Q: What does r2SCAN+rVV10 give for trigonal Bi2Pb2S5 [P3m1, trigonal] (ordering with P3m1 symmetry, 21% of pairs unlike) (remark: doubtful: it includes the strain energy of another functional's geometry)?
A: The energy difference ΔE with respect to the P-3m1 arrangement having 29% dissimilar-atom pairs is 76.26 meV atom⁻¹.